Computed values

non-crystalline Ga2O3, Ga atom (bonded to 4 O; 3.00 Å from the defect) at an O vacancy holding one H (charge -1; as H on metal; the missing O was bonded to 3 Ga; nearest metals Ga at 1.9 Å, Ga at 1.9 Å, Ga at 2.0 Å, Ga at 2.6 Å and Ga at 3.2 Å) / LAK on r²SCAN geometries (remark: such values missed their lab check; a learned potential made the glass; metals trap two of the electrons) / NQCC C_Q for Ga-71 18.6 MHz
amorphous indium gallium oxide with an atomic In:Ga ratio of 1:2, Ga atom (bonded to 5 O; 3.27 Å from the defect) at interstitial H (charge +1; as a hydroxyl; nearest metals Ga at 2.5 Å, In at 2.9 Å, In at 2.9 Å, Ga at 3.0 Å and Ga at 3.2 Å) / HSE06 on r²SCAN geometries (remark: such values missed their lab check; a learned potential made the glass; the structure isn't a minimum in HSE06) / NQCC C_Q for Ga-71 22.9 MHz
amorphous mixed oxide of indium, gallium and zinc in the atomic proportions 1:3:6, Ga atom (bonded to 5 O; 3.74 Å from the defect) at an O vacancy holding two H (charge +2; as one H on metal and a hydroxyl; the missing O was bonded to 2 Ga and 1 Zn; nearest metals Ga at 1.8 Å, Ga at 1.9 Å, Zn at 2.6 Å, Zn at 3.2 Å and Ga at 3.4 Å) / LAK on r²SCAN geometries (remark: such values missed their lab check; a learned potential made the glass) / NQCC C_Q for Ga-71 -18.1 MHz
amorphous gallium zinc oxide with an atomic Ga:Zn ratio of 1:1, Ga atom (bonded to 4 O at 1.83 to 1.90 Å), sample 3, generated by quenching, no defect introduced / LAK on r²SCAN geometries (remark: such values missed their lab check; a learned potential made the glass) / NQCC C_Q for Ga-71 21.0 MHz